Calculated properties

[r2SCANh] Bi7FeGa16S32 in I4: crystallographic density D_x = 4.43 g cm⁻³, signed distance to the hull of all other phases (positive above) = 27 meV per atom